Computed values

Task: estimate the HSEsol+SOC result for a (0 1 0) slab of orthorhombic In₃Al₂As₄Sb (Imm2) (4.3 Å film).
Answer: computed minimum direct band gap 1.773 eV

Q: What does LDA give for the point defect Sb_S in rhombohedral Ti₂S₃ (R-3) (1 in 18) (remark: doubtful: it includes the strain energy of another functional's geometry)?
A: The substitution energy is 2.83 eV.

Task: estimate the EAM (force field) result for monoclinic W₅Al (C2/m).
Answer: Θ_D (elastic) 351.7 K

Q: What does LDA give for a (1 1 0) slab of cubic Li₂CdTl (F-43m) (9.5 Å film)?
A: The DOS within ~0.2 eV of E_F is 0.411 states/eV per atom.

Q: What does PBEsol give for a (1 0 0) slab of tetragonal ErFe₂B₂ (I4/mmm) (3.6 Å film)?
A: The mean nearest-neighbour distance is 1.991 Å, the vertical distance between the film's topmost and bottommost nuclei is 2.793 Å and the min. internuclear distance is 1.695 Å.

Task: estimate the DD-r2SCANH result for the point defect S_O (site 2 of 3) in monoclinic La₂YLuO₆ (P2₁/c) (4.17% S).
Answer: computed width of the largest electronic gap close to E_F 6.535 eV and computed gap between the highest occupied and lowest unoccupied levels 6.535 eV

Q: What does vdW-DF-cx give for Ti2Au2AlTl (P-4m2) (remark: doubtful: it includes the strain energy of another functional's geometry)?
A: The formation energy referenced to the F-43m phases of TiAuAl and TiAuTl is -6.281 meV atom⁻¹.

Task: estimate the HSE12 result for a (0 0 1) slab of tetragonal LaPb (I4₁/amd) (22.1 Å film).
Answer: electron work function 2.88 eV

Q: What does LDA give for a (1 1 0) slab of tetragonal Ti₂MnIn (P4/mmm) (8.5 Å film) (remark: doubtful: it includes the strain energy of another functional's geometry)?
A: The surface energy σ is 1.97 J/m2.

Q: What does HSE06 give for the point defect Zn_Al in tetragonal MoRu₃Al₂ (P4/mmm) (1 in 8)?
A: The substitution energy is 1.84 eV.

Q: What does r2SCAN give for hexagonal HfNbCS (P-6m2)?
A: The DOS within ~0.4 eV of E_F is 0.333 states/eV per atom.

Task: estimate the PET-OMat-S (machine-learned potential) result for orthorhombic MgHgZnTe₃ (Imm2).
Answer: modulus of rigidity (Hill average) 15.12 GPa, E_Hill 39.85 GPa, Voigt-Reuss-Hill Poisson ratio ν_VRH 0.318, aggregate compressional wave velocity V_P 3.194 km/s, transverse elastic wave velocity in the polycrystal 1.650 km/s and Θ_D (elastic) 170.5 K

Q: What does r2SCAN give for Fe substituting for Zn (next to 4 Se) in HgZn2Se2Te (P3m1) (1 in 8) (remark: doubtful: the run may have ended in a false, metastable or unconverged electronic or spin state)?
A: The average bond length at the dopant site (4 nearest neighbors) is 2.504 Å.

Q: What does N12-SX give for rhombohedral BaSrPdGa (R3m)?
A: The computed electronic band gap is 0.00 eV.

Q: What does HSE06 give for monoclinic ZnSb₂ (P2₁/c)?
A: The computed electronic band gap is 0.88 eV.

Task: estimate the r2SCAN result for a (1 0 0) slab of orthorhombic Mg₅In (Amm2) (9.7 Å film).
Answer: mean nearest-neighbour distance 3.086 Å, vertical distance between the film's topmost and bottommost nuclei 8.014 Å and min. internuclear distance 3.043 Å

Task: estimate the r2SCAN+SOC result for the point defect Al_Si (site 2 of 5) in orthorhombic Ge₆Si₅C (Pmm2) (1 in 20).
Answer: DOS within ~0.4 eV of E_F 0.087 states/eV per atom

Task: estimate the N12 result for a (1 0 0) slab of monoclinic Ag₅Cu₂ (C2/m) (14.2 Å film) (remark: doubtful: it includes the strain energy of another functional's geometry).
Answer: surface energy σ 1.16 J/m2

Task: estimate the r2SCAN result for a (1 0 0) slab of monoclinic Ag₇In₃ (C2/m) (7.3 Å film).
Answer: DOS within ~0.2 eV of E_F 0.454 states/eV per atom

Q: What does vdW-DF-cx give for a neutral Li interstitial in ZrPtSe4 (C2/m) (36-atom cell, from the pure elements) (remark: doubtful: it includes the strain energy of another functional's geometry)?
A: The energy of formation is -1.46 eV.

Q: What does PBEsol give for Hf2Ta2V3C7 (R-3m)?
A: The formation energy from the elements is -0.65 eV atom⁻¹.

Task: estimate the HSE06 result for a (10-11) film of AlP3 (about 10 Å thick, with Ge for the outermost Al).
Answer: computed electronic band gap 0.00 eV

Q: What does PET-OMAD-S (machine-learned potential) give for MgZr3Pt2PdAl2 (Amm2)?
A: The formation energy from the elements is -0.87 eV atom⁻¹.

Q: What does HSE06 give for a (1 1 0) slab of tetragonal SrMg₂Y (P4/mmm) (5.6 Å film)?
A: The electron work function is 3.15 eV.